DFT results

A Pb-for-Na substitution (Pb_Na) (site 1 of 2) in weberite-type Na2NiGaF7 (1-in-8 replacement) was studied in N12 (remark: not the ground state; doubtful: it includes the strain energy of another functional's geometry), where its energy of substitution equals 2.43 eV.

Li substituting for Au in BaMg2Au2 (I4/mmm) (1 in 10) was studied in PET-OMat-S (machine-learned potential), where its energy of substitution equals 1.51 eV.

Within GGA-PBEsol, a Hf-for-Sc substitution (Hf_Sc) (next to 12 Al, 3 La and 1 Sc) in LaSc3Al8 (Cm) (1-in-9 replacement) is found to have an energy of substitution of 0.42 eV.

A P-for-Sb substitution (P_Sb) in KB2SbO6 (R-3) (1-in-4 replacement) was studied in HSE (remark: doubtful: two programs disagree under PBEsol), where its energy of substitution equals -0.72 eV.

Within r²SCAN, a Zr-for-Ti substitution (Zr_Ti) (8-fold site) in Ti5NiSb3 (P6_3/mcm) (1-in-20 replacement) is found to have an energy of substitution of 0.00 eV.

Within GGA-PBEsol, a Sn-for-Si substitution (Sn_Si) (site 2 of 3) in CoSi4 (P3_121) (1-in-24 replacement) is found to have an energy of substitution of 0.84 eV.

Hg substituting for In in LaNi2In (Pmma) (1 in 8) was studied in HSE, where its energy of substitution equals 0.24 eV.

A Pb-for-Sb substitution (Pb_Sb) in Ti6VSb2 (P-62m) (1-in-6 replacement) was studied in optB88-vdW (remark: doubtful: it includes the strain energy of another functional's geometry), where its energy of substitution equals 1.24 eV.

Within DFT-LDA, a Pt-for-Cu substitution (Pt_Cu) in TiCu2Ga (Fm-3m) (1-in-16 replacement) (remark: doubtful: it includes the strain energy of another functional's geometry) is found to have an energy of substitution of -1.18 eV.

P substituting for Te in GeBiTe3 (P-31m) (1 in 18) was studied in HSE06+D3(BJ) (remark: doubtful: it includes the strain energy of another functional's geometry), where its energy of substitution equals 1.16 eV.

A Sc-for-Nb substitution (Sc_Nb) in NbRh (P4/mmm) (1-in-16 replacement) was studied in r²SCAN (remark: doubtful), where its energy of substitution equals -0.57 eV.

Br substituting for Te (site 2 of 7) in HfPd3Te7Se (P3m1) (1 in 21) was studied in r²SCAN (remark: doubtful: it includes the strain energy of another functional's geometry), where its energy of substitution equals -0.53 eV.